* zinc-blende SiGe, P substitutional on Ge paired with O in an interstitial position, an ordered alloy, charge -1, C2v symmetry, local vibrational mode: the highest of 8, an asymmetric Si-O-Si stretch: HSE06 at r2SCAN's lattice harmonic wavenumber (64-site cell, one k-point) 726 cm-1
* zirconium disilicide in Cmcm, isolated 1.19 nm thick (110) slab, 20 atomic planes thick, silicon outermost on each side, initially 0.37 Å from the silicon plane beneath, conduction along [1-10] at 300 K: r²SCAN (remark: not checked against measurements) ballistic conductance per width 3.47 G₀/nm, ballistic conductance per cross-sectional area 0.225 ×10¹⁵ S/m², ratio to the bulk's ballistic conductance per area 0.996, ratio to the bulk's conductivity (at the same constant relaxation time) 0.644
* hydroxylated m-HfO2(-111) with terminal and bridging OH coverages of 2.3 and 2.3 nm⁻², Cl atom (bonded to Nb, and to Hf of the surface; Cl-Nb 2.51 Å, Cl-surface Hf 2.61 Å) of intact adsorbed NbCl5, adsorption density 0.76 nm⁻²: PBEsol ΔSCF on r2SCAN+rVV10 geometries (remark: its lab check passed, but had no case like this; a bond of the surface opens) core-level Cl 2p3/2 binding energy (from the vacuum level of the adsorbate-free surface, calibrated to one measured line) 204.06 eV
* gallium zinc oxide (amorphous, 1 Ga per 2 Zn), O atom (neighbours Ga at 1.87 Å (which has 4 O), Ga at 1.95 Å (4 O), Zn at 2.07 Å (4 O), Zn at 2.16 Å (4 O); 2.89 Å from the defect) at an O vacancy (charge +2; the missing O was bonded to 3 Zn; nearest metals Zn at 2.1 Å, Zn at 2.7 Å, Zn at 2.7 Å, Ga at 3.2 Å and Zn at 3.3 Å): LAK with a full core hole on r2SCAN geometries (remark: such values missed their lab check; a learned potential made the glass; includes a lasting rearrangement of the glass) shift of the onset of the O K-edge absorption (relative to the same atom without the defect) -0.20 eV, shift of the centroid of the O K-edge absorption (relative to the same atom without the defect) -0.05 eV
* hafnium monocarbide in Fm-3m, Ge substitutional on C: r²SCAN (remark: not checked against measurements) solution energy (against bulk Ge and diamond) 3.54 eV
* glassy Y2Si2O7, one Ar atom, at one cell's bottleneck, in a ring of 3 Y, 2 Si and 5 O atoms, centred 1.37 Å from the nearest atom of the undisturbed glass, closest contact Ar to O 2.49 Å: r2SCAN+rVV10 (remark: not checked against measurements; a learned potential made the glass; bonds of the glass change) barrier to permeation (highest point of the easiest path through the glass, relative to the free gas) 3.86 eV, barrier to diffusion (highest point of the easiest path through the glass, relative to the lowest site) 3.16 eV, zero-point correction to the barrier to permeation 0.03 eV
* alpha-quartz silicon dioxide, C substitutional on O paired with a S substitutional on O, charge +1, spin 1/2, about C1 symmetry, nucleus: O with 2 Si at 1.58 to 1.63 Å, 3.98 Å from the atom with the most spin: r2SCAN on HSE06 geometries (remark: in a test radical the isotropic part was over 25% off the all-electron value) isotropic ¹⁷O hyperfine coupling a -6.08 MHz, axial ¹⁷O hyperfine coupling b (A∥ = a + 2b) -2.33 MHz
* OH⁻-mediated Si–Ge bond breaking with N(CH3)4⁺ participation in the SiGe model compound SiH(GeH3)2-GeH3 in water, with 3 extra water molecules treated explicitly, 1 mol L⁻¹ preassembled etchant, via an associative pathway: ωB97M-V/SMD//B3LYP-D4 (remark: this method missed its lab check; ωB97M-V's barriers for Ge and SiGe are far above those from measured etch rates) Gibbs energy barrier at 25 °C (largest rise from the reactants or any minimum reached first) 47.1 kJ/mol, log10 of the Eyring rate per bond in s⁻¹ (25 °C, 1 mol/L of preassociated etchant) 4.5
* (0001) face of beta-Si3N4 carrying 6.0 NH2 sites and 6.0 NH sites per nm², band of the umbrella of CH3 bonded to N (2 modes per cell) at the reacting site after the step N-H* + Mo(NtBu)2(NMe2)2 → N-Mo(NtBu)2(NMe2)* + HNMe2, cell area 1.5 nm²: GGA-PBEsol (remark: such values missed their lab check in r2SCAN+rVV10; the product may have lower forms) harmonic wavenumber (intensity-weighted mean) 1375 cm-1
* gaseous Si(NMe2)(OEt), name: (dimethylamido)(ethoxo)silicon: binary-encounter-Bethe (BEB) theory on G0W0 levels//ωB97X-D3(BJ) (remark: this method missed its lab check) peak total electron-impact ionization cross section 19.6 Å²
* exchange reaction WOF4(g) + GeH4(g) → WH(O)F3(g) + GeH3F(g): transition-state theory with Eckart tunneling on PW6B95-D3(BJ)//ωB97X-D3(BJ) (remark: not checked against measurements) log10 of the rate constant in cm³ molecule⁻¹ s⁻¹ (100 °C, high-pressure limit) -27.9, log10 of the rate constant in cm³ molecule⁻¹ s⁻¹ (200 °C, high-pressure limit) -24.8, log10 of the rate constant in cm³ molecule⁻¹ s⁻¹ (300 °C, high-pressure limit) -22.7, log10 of the rate constant in cm³ molecule⁻¹ s⁻¹ (400 °C, high-pressure limit) -21.2
* 4H-carborundum in P6_3mc, S substitutional on C paired with a vanadium substitutional on Si, most stable configuration of each charge state: DD-r2SCAN (remark: not checked against measurements) transition level above valence band (+1/0) 2.99 eV, pressure coefficient of the transition level's height above the valence band (+1/0) 9 meV/GPa, pressure coefficient of the transition level's depth below the conduction band (+1/0) -6 meV/GPa
* single nitrogen vacancy near the interface of fully strained Al0.5Ga0.5N on (0001)-oriented GaN, depth 0.9 Å in GaN, interface 2 = N-polar (000-1) GaN meeting Al0.5Ga0.5N, 1 Al + 3 Ga nearest neighbours: HSE (remark: one site in one model; this method missed its lab check) transition level above valence band of GaN (+3/+1) 0.54 eV, transition level below conduction band of GaN (+3/+1) 2.67 eV, transition level above valence band of Al0.5Ga0.5N (+3/+1) 0.87 eV, transition level below conduction band of Al0.5Ga0.5N (+3/+1) 3.28 eV, transition level above valence band of GaN (+1/0) 3.20 eV, transition level below conduction band of GaN (+1/0) 0.01 eV
* amorphous In-Ga-Zn-O (In:Ga:Zn = 2:3:1), In atom (bonded to 5 O at 2.05 to 2.25 Å), quenched structure 5, no defects: r²SCAN (remark: such values missed their lab check, which had only other elements; a learned potential made the glass; the sign means little, as η is near 1) quadrupole coupling C_Q of ¹¹⁵In 182 MHz, field-gradient asymmetry η 0.97
* tetragonal (P42/nmc) ZrO2 with Sr on 6.25% of the cation sites and Ta on 12.5% of the cation sites, stress-free, one quasi-random Zr26Ta4Sr2O64 cell: HSE (remark: the same calculation in r2SCAN+rVV10 missed its lab check; the tetragonal cell is distorted, and is tetragonal only on average) mean static permittivity (at fixed strain) 35.2, lowest principal static permittivity (at fixed strain) 19.3, middle principal static permittivity (at fixed strain) 32.5, highest principal static permittivity (at fixed strain) 53.9
* gaseous HfH3(SH), name: trihydrido(sulfanyl)hafnium: binary-encounter-Bethe (BEB) theory on G0W0 levels//ωB97X-D3(BJ) (remark: not checked against measurements) electron-impact ionization rate coefficient (Maxwellian electrons, kT = 2 eV) 3.5e-16 m³/s, electron-impact ionization rate coefficient (Maxwellian electrons, kT = 3 eV) 3e-15 m³/s, electron-impact ionization rate coefficient (Maxwellian electrons, kT = 5 eV) 1.9e-14 m³/s, electron-impact ionization rate coefficient (Maxwellian electrons, kT = 10 eV) 8.7e-14 m³/s